Simulation summary

r2SCAN gives (110) cleavage of cubic NiGa [#221] (cut between atomic planes 2.03 Å apart, with Ni and Ga outermost on both sides) a rigid separation energy (at a rigid opening of 1.4 Å) of 2.127 J/m², a rigid separation energy (at a rigid opening of 1.9 Å) of 2.414 J/m², a rigid separation energy (at a rigid opening of 2.6 Å) of 2.584 J/m², a rigid separation energy (at a rigid opening of 3.6 Å) of 2.666 J/m² and a rigid separation energy (rigidly separated, far apart) of 2.697 J/m². r2SCAN predicts that (100) cleavage of cubic boron monophosphide [#216] (cut between atomic planes 1.13 Å apart, with P outermost on one side and B on the other) (remark: may depend on the slab's thickness) has a rigid separation energy (rigidly separated, far apart) of 7.799 J/m².